Computed values

## uncovered (110) surface of GeO2 with the rutile structure, ordered monolayer of the amine C4H11N (R-NH2 → RNH2*, R = butyl)
rev-vdW-DF2 results
remark: this kind of calculation missed its lab check; sensitive to the slab's thickness; at one density or more, not every molecule is bonded to the surface
energetically most favorable coverage on a per-molecule basis (out of 2.8, 3.74 and 4.2): 2.80 molecules/nm²

## bare GaN(10-10), ordered monolayer of the amine C12H27N (R-NH2 → RNH2*, R = dodecyl)
optB88-vdW on rev-vdW-DF2 geometries results
remark: this kind of calculation missed its lab check; at one density or more, protons moved, so the layer isn't quite the equation's product
energetically most favorable coverage on a per-molecule basis (out of 2.43, 3.04 and 4.06): 3.04 molecules/nm²

## bare Ru(10-10), ordered monolayer of the amine C4H11N (R-NH2 → RNH2*, R = butyl)
BEEF-vdW on rev-vdW-DF2 geometries results
remark: this kind of calculation missed its lab check
surface coverage giving the lowest energy per molecule, out of 3.49 and 4.36: 3.49 molecules/nm²

## OH-terminated α-Al2O3(0001) with a bridging OH density of 15.3 nm⁻², ordered monolayer of the aminosilane C10H16F9NSi (O-H* + R-SiMe2(NMe2) → O-SiMe2R* + HNMe2, R = 1H,1H,2H,2H-perfluorohexyl)
r²SCAN+rVV10 on rev-vdW-DF2 geometries results
remark: this kind of calculation missed its lab check
energetically most favorable coverage on a per-molecule basis (out of 2.04, 2.56 and 3.41): 2.04 molecules/nm²

## Rh(111) (clean surface), ordered monolayer of the phosphonic acid C11H25O3P (R-PO(OH)2 → RPO3H* + ½ H2, R = undecyl)
optB88-vdW on rev-vdW-DF2 geometries results
remark: this kind of calculation missed its lab check
energetically most favorable coverage on a per-molecule basis (out of 3.22, 4.02 and 4.6): 4.60 molecules/nm²

## bare tetragonal W2N(001), of the β-Mo2N type, ordered monolayer of the amine C18H39N (R-NH2 → RNH2*, R = octadecyl)
BEEF-vdW on rev-vdW-DF2 geometries results
remark: this kind of calculation missed its lab check
surface coverage giving the lowest energy per molecule, out of 3.64 and 5.46: 3.64 molecules/nm²

## bare ZrN(100), ordered monolayer of the thiol C4H10S (R-SH → RS* + ½ H2, R = butyl)
BEEF-vdW on rev-vdW-DF2 geometries results
remark: this kind of calculation missed its lab check
energetically most favorable coverage on a per-molecule basis (out of 3.18, 3.82 and 4.77): 4.77 molecules/nm²

## Au(111) (clean surface), ordered monolayer of the carboxylic acid C12H22O2 (R-COOH → RCOO* + ½ H2, R = undec-10-enyl)
BEEF-vdW on rev-vdW-DF2 geometries results
remark: this kind of calculation missed its lab check; without the herringbone reconstruction
energetically most favorable coverage on a per-molecule basis (out of 3.92, 4.58 and 5.49): 3.92 molecules/nm²